r²SCAN+rVV10 predicts that tetragonal RbTl2NbSe4 (#121) (at 1 gigapascals) has a calculated bandgap of 1.96 eV.

DFT (LDA) predicts that HfMo4Se10 (P-3m1) has a calculated bandgap of 0.00 eV.

vdW-DF3-opt1 gives monoclinic Ta2MoCO2 (#6) (fixed Ta2MoCN2 cell) a calculated bandgap of 0.00 eV.

TM predicts that tetragonal bismuth oxytelluride (#139) (under uniaxial strain of +1% in the [001] direction) has a calculated bandgap of 0.00 eV.

DFT (r2SCAN) predicts that tetragonal CuAl3P2Se2 (#115) has a calculated bandgap of 1.20 eV.

DD-RSH-CAM predicts that orthorhombic calcium trisulfide (#41) (fixed SrS3 cell) has a calculated bandgap of 2.74 eV.

HISS+SOC gives tetragonal Mg4Bi2O (#139) a calculated bandgap of 0.48 eV.

DFT-PBEsol gives rhombohedral CaYB2O6 (#148) (fixed BaYB2O6 cell) a calculated bandgap of 0.00 eV.

DFT (r2SCAN) predicts that monoclinic CaZnHg4Se4Te2 (#8) (at 4 gigapascals) has a calculated bandgap of 0.67 eV.

DFT (LDA) predicts that cubic Ti6PdAu (#200) has a calculated bandgap of 0.00 eV.

HSEsol+SOC predicts that tetragonal Li3ReO4 (#121) (at 5 gigapascals) has a calculated bandgap of 1.84 eV.

DFT (LDA) predicts that FeSi (R-3m) has a calculated bandgap of 0.00 eV. Measurements on FeSi (B20, P213) find a band gap of 0.06 eV (approximate value).

PBEsol+D3(BJ) gives Al3As3Si3SeS2 (P31m) a calculated bandgap of 0.38 eV.

HISS predicts that monoclinic PtAuBi3 (#11) has a calculated bandgap of 0.00 eV.

MGGAC predicts that trigonal LaRhPoO6 (#149) has a calculated bandgap of 1.47 eV.

hybrid DFT (HSE06) gives tetragonal BaCu2S2 (#141) a calculated bandgap of 2.71 eV. In the lab, BaCu2S2 (phase not stated) shows a band gap of 2.3 eV.

DD-r²SCANH gives rhombohedral K3Ag3Bi2 (#166) a calculated bandgap of 1.76 eV.

r²SCANh predicts that VNIBr3 (P-1) (on the lattice of VNICl3) has a calculated bandgap of 1.72 eV.

HISS gives rhombohedral zinc metagermanate (#148) (fixed ZnSnO3 cell) a calculated bandgap of 3.87 eV.

DD-RSH-CAM gives monoclinic CdZn2Te3 (#9) ((001) biaxial strain, ε = -0.75%) a calculated bandgap of 2.30 eV.

hybrid DFT (HSE06) predicts that tetragonal LaCuGa2Al4 (#123) (fixed LaAuGa2Al4 cell) has a calculated bandgap of 0.00 eV.

PBEsol+DMFT predicts that CrB-type NbB (Cmcm) (+4.5% shear strain between [001] and [010]) has a calculated bandgap of 0.00 eV. In experiments on unstrained NbB (B_f, Cmcm), the band gap is 0 eV (a metal, no gap).

DFT (LDA) predicts that Cs2AuBr (P4/mmm) has a calculated bandgap of 2.22 eV.

HSE12s gives orthorhombic Ti2ZnGe3 (#38) ((100) biaxial strain, ε = +2%) a calculated bandgap of 0.00 eV.

SCAN0 predicts that monoclinic Cs2KRbPt2C4 (#8) (-3% biaxial (010) strain at constant perpendicular cell length) has a calculated bandgap of 2.39 eV.

HISS predicts that rhombohedral Y3ScO6 (#148) (under uniaxial strain of +1% in the [11-20] direction) has a calculated bandgap of 7.02 eV.

DFT (r2SCAN) gives Co4Cu5 (I4/mmm) (on the lattice of Co4Pt5) a calculated bandgap of 0.00 eV.

hybrid DFT (HSE06) predicts that monoclinic Ba2LaTaO6 (#12) ((001) biaxial strain, ε = -3%) has a calculated bandgap of 4.92 eV.

DFT (LDA) predicts that rhombohedral Sc2Pd3Pt (#166) (fixed Sc2Co3Pt cell) has a calculated bandgap of 0.00 eV.

hybrid DFT (HSE06) predicts that rhombohedral Cd2Mn5Te7 (#160) (fixed Cd2Zn5Te7 cell) has a calculated bandgap of 1.39 eV.

DFT (LDA) gives Hf2NbSe2Te4 (P3m1) (+0.5% uniaxial strain along [11-20]) a calculated bandgap of 0.00 eV.

hybrid DFT (HSE06) predicts that Zr2GeN (P63/mmc) has a calculated bandgap of 0.00 eV.